Simulation summary

At the PET-OMAD-S (machine-learned potential) level, Pb$_{2}$ZnN$_{2}$ [I4/mmm, tetragonal] (P = 5 GPa) shows a cell volume per atom of 17 Å³ per atom. According to PBE+D3(BJ), gold dioxide (AuO$_{2}$) [Cmcm, orthorhombic] has a cell volume per atom of 14 Å³ per atom.